Calculated properties

Within r2SCAN+rVV10, GaIn$_2$N$_3$ in Cmc2$_1$ is found to have a shear elastic modulus of 71 GPa and a modulus of elasticity in tension of 185 GPa.
Within r2SCAN+rVV10, As$_3$CuK$_3$LiSi in P$\bar{6}$ is found to have a formation energy from the elements of -0.5 eV per atom.
S$_2$Sc$_2$Se in R$\bar{3}$m was studied in HSE06+D3, where its net spin moment equals 0.0 Bohr magnetons per atom.
The (0001) surface of V4N5 in P63/mmc was studied in DFT (PBEsol), where its surface energy γ equals 2.4 J m-2.
Within DFT (LDA), Th$_4$CHS in Imma is found to have a reflectivity at 58.4 nm (TDDFT) of 4.9 %, a reflectivity at 30.4 nm (TDDFT) of 1.28 %, a TDDFT absorption depth at 58.4 nm of 11.4 nm and a TDDFT absorption depth at 30.4 nm of 22.8 nm.
Within DFT (r2SCAN), Al$_3$Ca$_2$N$_{19}$Zr$_{14}$ in P3m1 is found to have a bandwidth of hyperbolic dispersion of 0.00 eV, a chroma in the L*a*b* color space of 22, a L* of 76, a colour coordinate a* of 2, a CIE 1976 colour parameter b* of 22 and a planar-surface α$_s$ of 51 %.
Within hybrid DFT (HSE06), V3WS6 in P6322 is found to have a calculated direct band gap of 1.03 eV.
Within r2SCAN+rVV10, BiHg$_2$I in I$\bar{4}$2d is found to have a volume of 40 Å³ per atom.
Cu$_2$SiTe$_3$ in Cmc2$_1$ (temperature: 300) was studied in r2SCAN+rVV10, where its κ$_{ph}$ ∥ c (300 K, BTE, r2SCAN) equals 7.92 W m⁻¹ K⁻¹.
Within r2SCAN+rVV10, Ge$_2$Te$_3$ in P$\bar{3}$1m is found to have a ρ of 5.95 g/cm^3, an energy relative to competing phases of 19 meV/atom, an E$_{coh}$ per atom of 3.16 eV per atom and a density of states at the Fermi level of 0.39 per eV per atom.
monoclinic GaInO$_3$ was studied in DFT (r2SCAN), where its calculated band gap equals 2.3 eV. Experimentally, it has a band gap of 3.3 eV (β-Ga2O3 type, approximate).
Within Boltzmann transport at a constant relaxation time (r2SCAN's bands fitted to HSE06's, with spin-orbit coupling), ZrIBr in Cm (temperature: 900, bands: hse06, doping: 19) is found to have a Seebeck coefficient at 900 K and an electron concentration of 10¹⁹ cm⁻³ in the constant relaxation time approximation of -524 uV/K, a conductivity mass of electrons (n = 10¹⁹ cm⁻³, T = 900 K) of 0.86 m_0, an electron Fermi-surface complexity factor (carrier density 10¹⁹ cm⁻³, T = 900 K) of 3.8, an n-type PF_max (900 K, τ = 10 fs) of 65.5 μW/(cm K²), a doping-optimised n-type power factor along the most favourable axis at 900 K for a 10 fs scattering time of 75.6 μW/(cm K²) and a best-to-worst-axis S²σ ratio at 900 K, at the electron concentration that maximises the best-axis S²σ of 1.3.
Ag$_2$GeTe$_3$(001) in Cc was studied in r2SCAN+rVV10 (remark: may be polar), where its surface energy γ equals 0.4 J m-2.
Within r2SCAN+rVV10, Ag2SiS3 in Imm2 is found to have a volume of 21 Å³ per atom.
barium orthotellurate in I4$_1$/a was studied in r2SCAN+rVV10, where its volume equals 16 Å³ per atom.
Within linear response in r2SCAN, Zr3Mo3GeC5 in R3m is found to have an e-ph coupling parameter λ from the r²SCAN meta-GGA of 2.45.
Within the bands' velocities (r2SCAN, with PBEsol's spin-orbit correction), Be$_4$PdPt in F222 (spin-orbit: if heavy) is found to have a r²SCAN intraband plasma frequency with spin-orbit coupling correction, if any of 4.37 eV.
Within DFT (r2SCAN), bismuth titanate(010) in Aea2 is found to have a surface energy γ of 1.0 J m-2.
NaW3O8 in Amm2 was studied in DFT (r2SCAN), where its shear elastic modulus equals 100 GPa and its modulus of elasticity in tension equals 260 GPa.
Within r2SCAN+D4, the (001) surface of TiSe7 in P21/m is found to have a surface energy γ of 0.2 J m-2.
BaF$_6$IrLi in P2$_1$/c was studied in DFT (r2SCAN) (remark: with spin-orbit coupling), where its energy relative to competing phases equals 53 meV/atom.
Cu2Ta4O11 in C2/c (temperature: 300) was studied in Boltzmann equation in PET-MAD, on a structure that the potential relaxed and DFT didn't, where its maximum directional lattice thermal conductivity κ$_{lat}$ at room temperature (BTE with MLIP force constants) equals 2.18 W m⁻¹ K⁻¹, its smallest principal value of the MLIP-based BTE lattice thermal conductivity tensor at room temperature equals 1.37 W m⁻¹ K⁻¹, its highest-to-lowest directional ratio of lattice thermal conductivity κ$_l$ at room temperature obtained by solving the BTE with a machine learning potential (MLP) equals 1.59, its directionally averaged lattice thermal conductivity κ$_L$ of the isotopically pure crystal at room temperature from the phonon BTE with an ML potential equals 1.68 W m⁻¹ K⁻¹, its mean ratio of phonon linewidth to phonon frequency at room temperature from the Boltzmann equation with MLIP force constants equals 5.40 % and its proportion of lattice thermal conductivity due to interband phonon tunnelling at room temperature (Boltzmann transport, machine-learned interatomic potential) equals 43.09 %.
BeAl3As3Te in Pmn21 was studied in HSEsol, where its calculated direct band gap equals 2.26 eV, its calculated E$_g$^SOC equals 2.07 eV, its ρ equals 4.11 g/cm^3 and its energy relative to competing phases equals 45 meV/atom.
Within r2SCAN, with independent particles, Re$_2$TaTi in Fm$\bar{3}$m is found to have a film extinction coefficient at 365 nm of 2.64 and a real part of the film's complex refractive index at 365 nm of 4.09.